Calculated properties

compound	space group	case	functional	remark	result
gaseous SiF2Cl2	-	name: dichlorodifluorosilane	G0W0@ωB97X-D3(BJ)//ωB97X-D3(BJ)	-	binding energy of occupied level 7 counted down from the HOMO, degenerate levels counted once 16.3 eV; binding energy of occupied level 8 counted down from the HOMO, degenerate levels counted once 16.8 eV; binding energy of occupied level 9 counted down from the HOMO, degenerate levels counted once 17.7 eV; binding energy of occupied level 10 counted down from the HOMO, degenerate levels counted once 18.5 eV
loss of SiH3 from adsorbed Si3H8, giving SiH3SiH2* and SiH3*, on Si-terminated NiSi2(111) already carrying 5.2 CH2CHCH2 per nm²	-	simulation cell of 1.15 nm² in the surface plane	rev-vdW-DF2	not checked against measurements; the surface itself rearranges; the layer rearranges into a higher form than its reference, and a lower one may exist; the layer has a lower arrangement that the search missed; the search may have missed a lower arrangement of the layer	reaction energy with each species adsorbed separately 0.30 eV
non-crystalline In–Ga–Zn oxide with [In]:[Ga]:[Zn] = 3:1:1	-	O atom (bonded to 2 In and 2 Zn; 3.57 Å from the defect) at interstitial H (charge -1; as a hydroxyl; nearest metals Ga at 2.4 Å, Zn at 2.5 Å, In at 2.6 Å, In at 2.8 Å and In at 2.9 Å)	r2SCAN	such values missed their lab check; a learned potential made the glass; it may ionize in a larger cell; metals trap two of the electrons, and in HSE06 such forms are almost never as stable as charge +1; includes a lasting rearrangement of the glass	¹⁷O quadrupole coupling constant (C_Q) -1.83 MHz; asymmetry parameter of the nuclear quadrupole interaction 0.23
Cu(Nb) Σ11 (113)/[1-10] symmetric tilt grain boundary, fcc Cu host with Nb at the boundary	-	0.85 nm² per solute atom	r2SCAN	only its sign was checked against measurements	Rice-Wang change in cleavage work per impurity atom (negative when embrittling), impurity left in place on cleavage 0.83 eV; Δ(2γ_int), solute left at its as-cleaved site 0.16 J m⁻²
fluorine substituting for oxygen in amorphous InGaZnO4 with a low density of 4.75 g/cm³	-	-	HSE06	a learned potential made the glass; not checked against measurements; a lower hop is often missed; one hop doesn't show how mobile it is	std. dev. over sites of the minimum single-hop F migration energy, charge state +1 0.47 eV
added Ir atom in a-Nb2O5	-	+3 charge state, Fermi level at the middle of the gap, averaged over supercells using the most stable site in each	DD-PBE0 on r2SCAN geometries	not checked against measurements; a learned potential made the glass; the glass settled further in some cells	solution energy relative to an isolated Ir atom -6.66 eV
6-atom Au nanocluster on bare Si-Co-Si-terminated CoSi2(111)	-	most stable 3D or vertical isomer	r2SCAN+rVV10	the heaped form may be barely stable, or a saddle	r_min(Au-Au) within the cluster 2.73 Å; closest contact with a surface Si atom 2.43 Å; cluster net charge from Bader analysis -1.71 e; net spin magnetization of the cluster by Hirshfeld partitioning 0.0 μ_B; adhesion energy of the cluster to the support, without cluster relaxation energy (positive = attractive) 11.63 eV
Mn substituted at Al sites of the Al3Sc(111)/3C-SiC(111) coincidence interface, Si-terminated on the 3C-SiC side	-	area per solute 1.16 nm², supercell with 4:13 surface cells, rotation angle 13.9°, in-plane strains in SiC of 4.1% and 4.1%	r2SCAN	this method missed its lab check; an idealized interface, with no sites tried inside the SiC; the conductor would break within itself first	Δ(2γ_int) per solute atom in the Rice-Wang model, solute on the Al3Sc fracture surface (negative = embrittling) 0.63 eV; solute-induced change in the work of separation per unit area, with the solute left on the Al3Sc fracture surface 0.09 J m⁻²
unpassivated (110) face of rutile-structured TiO2	-	ordered monolayer of the phosphonic acid C4H11O3P (R-PO(OH)2 → RPO3H* + H*, R = butyl, H* on a surface anion), 2.61 × 10¹⁴ molecules/cm², 1 per cell	rev-vdW-DF2	this kind of calculation missed its lab check; sensitive to the slab's thickness; such changes were mostly too negative	coating-induced work function change Δφ from the vacuum level shift under flat-band conditions -1.19 eV
Ta2AlC	P63/mmc, No. 194	Ti replacing Al	r2SCAN	not checked against measurements	solution energy of Ti relative to bulk Ti and bulk Al 0.46 eV
amorphous In-Ga oxide (In:Ga = 2:1)	-	O atom (bonded to 3 In and 1 Ga; 3.44 Å from the defect) at interstitial H (charge -1; as a hydroxyl; nearest metals In at 2.6 Å, In at 2.6 Å, In at 2.8 Å, In at 2.9 Å and In at 3.3 Å)	r2SCAN	not checked against measurements; a learned potential made the glass; metals trap two of the electrons, and in HSE06 such forms are almost never as stable as charge +1; without the cell's charged background, about 0.2 eV higher per unit of positive charge; with the core hole its sign may differ	initial-state O 1s core-level binding energy shift relative to the O average in the defect-free film 0.41 eV; ΔE_B(O 1s, initial state) with respect to the same site in the defect-free cell 0.35 eV
Al7BN8	Cm, No. 8	Ba replacing B, alloy with an ordered atomic arrangement	DD-RSH-CAM	not converged with the cell's size; this method missed its lab check on levels	zero-phonon line energy E_ZPL for capture of an electron by the defect with charge 0 4.46 eV; reorganization energy for electron capture by the q = 0 defect 0.92 eV; average phonon energy for electron capture in charge state 0 76 meV; lower bound to the Huang-Rhys S factor for electron capture at a centre in charge state 0 12.1; classical nonradiative multiphonon (NMP) barrier for electron capture in charge state 0 3.39 eV; PL band maximum ħω_max for radiative capture of a CBM electron in charge state 0 3.54 eV
step H2O2* → OOH* + H* on hfac-precovered Rh(111) (1.3 hfac/nm²)	-	1.57 nm² cell, hfac: hexafluoroacetylacetonate	r2SCAN+rVV10//rev-vdW-DF2	the same calculation in rev-vdW-DF2 missed its lab check on clean surfaces' barriers; only an estimate, as no saddle converged; the slab's lower magnetic state isn't used; a reactant or product has no intact minimum; the clean surface's value is doubtful; the clean surface's cell may differ in width	TS energy shift, covered minus clean surface, gas-referenced 0.06 eV
amorphous In-Zn oxide (In:Zn = 2:1)	-	Zn atom (bonded to 4 O; 2.96 Å from the defect) at an O vacancy holding two H (charge +2; as one H on metal and a hydroxyl; the missing O was bonded to 1 In and 2 Zn; nearest metals Zn at 1.7 Å, In at 2.1 Å, Zn at 2.5 Å, In at 3.4 Å and In at 3.5 Å)	LAK on r2SCAN geometries	such values missed their lab check; a learned potential made the glass	C_Q (e²qQ/h) of ⁶⁷Zn -26.9 MHz
hafnium-doped anatase TiO2 (I41/amd), 1.56% Ti-site substitution, 4.6×10²⁰ cm⁻³	-	periodic dopants in charge state q = 0, undoped lattice parameters from r2SCAN, w/o SOC	LAK on r2SCAN geometries	the same calculation in HSE06 missed its lab check	theoretical change in the gap between the host-like VBM and CBM on doping 0.018 eV
Ga2O3 with an amorphous structure	-	108 O atoms, no defects, quench #5	r2SCAN	not checked against measurements; a learned potential made the glass	atom-to-atom spread (1σ) of the initial-state O 1s shift 0.41 eV; minimum minus mean O 1s binding energy in the initial-state approximation -1.09 eV; max. initial-state O 1s BE shift (vs. the mean of these O atoms) 1.30 eV